DFT results

* BaCaHg₂ (#225): r²SCAN total magnetic moment per atom 0.00 μB per atom
* yttrium chromate(V) (YCrO₄) (#141): r2SCAN+U total magnetic moment per atom 0.17 μB per atom
* Ti6Re5Ir (Immm): r²SCAN total magnetic moment per atom 0.00 μB per atom
* CrFe₃ (#221): r²SCAN total magnetic moment per atom 0.96 μB per atom